{"formula": "In3FrBr8", "sg": "P-3m1, #164", "xc": "r2SCAN+rVV10", "mean Fr Bader volume [Å^3]": 47.5, "mean In Bader volume [Å^3]": 23.4, "mean Br Bader volume [Å^3]": 44.3}
{"formula": "ZnPt5Te", "sg": "P4/mmm, #123", "xc": "r2SCAN", "mean Pt Bader volume [Å^3]": 17.9, "mean Zn Bader volume [Å^3]": 9.8, "mean Te Bader volume [Å^3]": 18.6}
{"formula": "Pu2UTl3Te6", "sg": "C2/m, #12", "xc": "r2SCAN+rVV10", "mean Tl Bader volume [Å^3]": 32.5, "mean U Bader volume [Å^3]": 24.3, "mean Pu Bader volume [Å^3]": 23.7, "mean Te Bader volume [Å^3]": 43.0}
{"formula": "Pt2FeTa", "sg": "P4/mmm, #123", "xc": "r2SCAN", "mean Ta Bader volume [Å^3]": 12.5, "mean Fe Bader volume [Å^3]": 10.9, "mean Pt Bader volume [Å^3]": 17.9}
{"formula": "Ni2Zr6N", "sg": "C2/m, #12", "xc": "r2SCAN", "mean Zr Bader volume [Å^3]": 17.8, "mean Ni Bader volume [Å^3]": 21.5, "mean N Bader volume [Å^3]": 12.2}
{"formula": "GaAu14Mg", "sg": "P4/mmm, #123", "xc": "r2SCAN", "mean Mg Bader volume [Å^3]": 5.5, "mean Au Bader volume [Å^3]": 18.5, "mean Ga Bader volume [Å^3]": 12.8}
{"formula": "barium orthothiosilicate (Ba2SiS4)", "sg": "P21/m, #11", "xc": "r2SCAN+rVV10", "mean Ba Bader volume [Å^3]": 26.6, "mean Si Bader volume [Å^3]": 5.5, "mean S Bader volume [Å^3]": 31.9}
{"formula": "La12InGe5", "sg": "Immm", "xc": "r2SCAN", "mean La Bader volume [Å^3]": 30.2, "mean In Bader volume [Å^3]": 47.0, "mean Ge Bader volume [Å^3]": 31.4}
{"formula": "C20H14I2N4O2", "sg": "P-1, #2", "xc": "r2SCAN+rVV10", "mean C Bader volume [Å^3]": 11.1, "mean H Bader volume [Å^3]": 6.0, "mean O Bader volume [Å^3]": 18.2, "mean N Bader volume [Å^3]": 14.7, "mean I Bader volume [Å^3]": 40.1}
{"formula": "HgHfGeO5", "sg": "C2/c", "xc": "r2SCAN", "mean Hg Bader volume [Å^3]": 20.6, "mean Hf Bader volume [Å^3]": 9.9, "mean Ge Bader volume [Å^3]": 8.1, "mean O Bader volume [Å^3]": 15.1}
{"formula": "RhGeSe", "sg": "P21, #4", "xc": "r2SCAN", "mean Ge Bader volume [Å^3]": 16.4, "mean Rh Bader volume [Å^3]": 16.8, "mean Se Bader volume [Å^3]": 20.4}
{"formula": "Pd9Mn2Nb", "sg": "P4/mmm, #123", "xc": "r2SCAN", "mean Nb Bader volume [Å^3]": 12.5, "mean Mn Bader volume [Å^3]": 11.1, "mean Pd Bader volume [Å^3]": 16.2}